Computed values

Formula	Symmetry	Case	Method	Remark	Result
monoclinic ordered Sn0.25Ge0.75O2	P2/m	-	HSE	-	calculated largest energy gap near the Fermi level 3.370 eV; calculated E_LUMO − E_HOMO 3.370 eV
rhombohedral La1 S1 Se1 Y1 (11-20)	R3m	film thickness 12.1 Å	HSE	-	electron work function 2.3 eV
Pt4S5Te3	Pm	neutral S vacancy (site 5 of 5), 24-atom cell, from the pure elements	r²SCAN	doubtful: it includes the strain energy of another functional's geometry	energy of formation 1.8 eV
tetragonal As2 Ba1 Ir1 Ni1	I-4m2	V_Ba (q = 0), supercell size: 25 atoms	OFR2	-	density of states within about 0.4 eV of the Fermi energy 0.773 states/eV per atom
hexagonal Al1 C2 Mg1 V4	P-6m2	Al_V (q = 0) (site 1 of 2), supercell size: 32 atoms	HSE	-	density of states within about 0.4 eV of the Fermi energy 0.422 states/eV per atom
hexagonal Mg1 Mo1 N2	P6_3/mmc	Ge_Mg, 1 out of 8	HISS	-	calculated largest energy gap near the Fermi level 0.449 eV; calculated E_LUMO − E_HOMO 0.449 eV
HfO2	C2/m	(100) surface, 7.7 Å film	PET-OMAD-S (machine-learned potential)	-	surface energy σ 1.1 J/m^2
tetragonal Ag1 Cu1 O1 Te1	P4/nmm	-	GGA-PBEsol	-	average volume per atom 18 Å3/atom